HSE06 ΔSCF on r2SCAN+rVV10 geometries run on hydroxylated monoclinic HfO2(-111), with 2.3 terminal OH, 2.3 bridging OH and 2.3 H2O per nm², Cl atom (bonded to Mo) of intact adsorbed MoO2Cl2, coverage 0.76 per nm² (remark: not checked against measurements; a bond of the surface opens) finished: core-level Cl 2p3/2 binding-energy shift (relative to Cl bonded to Mo in gaseous MoO2Cl2) = -2.73 eV
HISS run on MgO (Fm-3m), substitutional iron on the magnesium site (Fe(Mg)), total magnetic moment 4 μB for q = 0 and 3 μB for q = -1 (remark: such values missed their lab check) finished: vertical photoionization energy (electron release from charge -1) = 2.44 eV, vertical emission energy if radiative (hole capture at charge -1) = 5.37 eV
PBEsol on r2SCAN geometries run on NbN (P-6m2), Au on Nb's site, rich limits set by the pure elements or spontaneous vacancies, ignoring other compounds (remark: not checked against measurements) finished: solution energy (Nb-rich, Au from bulk Au) = 5.38 eV, solution energy (N-rich, Au from bulk Au) = 2.71 eV
ωB97X-D3(BJ) run on gaseous Sc(NH2)(OEt)2⁺, doublet, cation of: amidodiethoxoscandium finished: Hirshfeld charge on the Sc atom = 0.94 e, Hirshfeld charge on the amido ligand = 0.33 e, Hirshfeld charge on each ethoxo ligand = -0.13 e, Hirshfeld spin population on the Sc atom = 0.04, Hirshfeld spin population on the amido ligand = 0.95, Hirshfeld spin population on each ethoxo ligand = 0
DFT-PBEsol run on AlRu (Pm-3m), surface step with line direction [001] on the (110) plane, stepped (320) surface, 10.5 Å terraces separated by unreconstructed monolayer-high steps, edge termination favored by PBEsol at the middle of the chemical potential range, least coordinated site Al with 8 neighbors, 0.5 Al atoms per period above the bulk-plus-terrace count (remark: the same calculation in r2SCAN+rVV10 missed its lab check; the unreconstructed terrace may be unstable against steps) finished: step formation energy per period (Ru-rich, at pure Ru's chemical potential) = -5 meV
PBE0-D3(BJ)/SMD//B3LYP-D4 with no outer waters and a literature proton hydration energy run on loss of H⁺ from [Bi(C6H4O2)(H2O)3]⁺ to give [Bi(C6H4O2)(OH)(H2O)2] in water, ligand, in any protonation state: catecholate (remark: the same calculation in ωB97M-V/SMD missed its lab check; the method's mean absolute error on like measurements is 4.1 log units) finished: pKa at 25 °C = 3.8
r2SCAN+rVV10 run on α-cristobalite SiO2(101) at a single-silanol coverage of 4.9 groups/nm², etch step (*O)2(*S)SiF + HF(g) + NH3(g) → (*O)2SiF2 + *SH + NH3(g) (HF breaking the Si-S back bond, with NH3 as the proton's relay; S in place of one of the site's O neighbours), simulation box with 1.63 nm² in-plane area (remark: this method missed its lab check on barriers) finished: transition-state energy (relative to the separated reactants) = -0.66 eV, reverse barrier (from the adsorbed products) = 0.28 eV
HSE06 on r2SCAN geometries run on amorphous oxide of In and Ga in the atomic ratio 2:1, In atom (bonded to 6 O; 3.89 Å from the defect) at an O vacancy holding one H (charge +1; as H on metal; the missing O was bonded to 4 In; nearest metals In at 2.2 Å, In at 2.2 Å, In at 2.4 Å, In at 2.6 Å and In at 3.6 Å) (remark: such values missed their lab check, which had only other elements; a learned potential made the glass) finished: quadrupole coupling C_Q of ¹¹⁵In = -122 MHz
RPBE on r2SCAN geometries run on Al3Ru2 (I4/mmm), vacancy-mediated tungsten diffusion, Al-site substitutional–vacancy pair, vacancy also on the Al site (remark: not checked against measurements) finished: solute-vacancy binding energy (positive if they attract) = 0.21 eV
r2SCAN+rVV10 on rescaled rev-vdW-DF2 geometries run on inward hopping of F atoms at the NiSi(010) surface with Ni/Si termination, with b < a < c, the weakest-bound member of an adsorbed layer of F at 5.2 atoms/nm² (3 per cell), the others staying on the surface, from the most stable site in the first 2.15 Å beneath the surface to the most stable site 2.15–4.3 Å beneath it (remark: not checked against measurements; a host atom moved far off its site; metastable, as a structure with a displaced host atom lies lower; a whole plane shifted sideways, so it may depend on the slab's size) finished: overall barrier (without zero-point energy) = 1.29 eV
LAK ΔSCF on r2SCAN geometries run on amorphous In-Ga-Zn-O (In:Ga:Zn = 2:3:1), O atom (neighbours Ga at 1.87 Å (which has 4 O), In at 2.20 Å (6 O), Zn at 2.22 Å (5 O), In at 2.24 Å (6 O)), no defects, quench #7 (remark: not checked against measurements; a learned potential made the glass) finished: core-level O 1s binding-energy shift (relative to its element's mean in the defect-free film) = -0.15 eV
r2SCAN on r2SCAN+rVV10 geometries run on clean AlN(10-10), W atom (in C10H24N3W; bonded to 3 N, and to 3 N and Al of the surface) of reacted W(NtBu)2(NMe2)2 (split into C10H24N3W (on Al and N) and C2H6N (on Al)), coverage = 0.59/nm2 (remark: other products may be lower; less sure, as electrons probably drifted into a level that the hole pulls down) finished: Bader charge of W (with the core hole, counting its charge) = 2.11 e, adsorbate's gain of Bader electrons with the core hole (which overstates the charge transfer) = 0.51